Formula; Space group; Method; Result
RbAlAs2S5; P1; DFT (r2SCAN); "D_calc 2.91 g cm⁻³; energy above the lowest-energy combination of other phases 1 meV/atom; cohesive energy per atom 3.53 eV atom⁻¹"
V2CN; P63/mmc; DFT (r2SCAN); "D_calc 6.00 g cm⁻³; energy above the lowest-energy combination of other phases 89 meV/atom; cohesive energy per atom 6.33 eV atom⁻¹; N(EF) 0.34 per eV per atom"